Calculated properties

Crystal; Symmetry; Theory; ΔHf [eV per atom]
C14H12BF2NO2; Cc; r2SCAN+rVV10; -0.41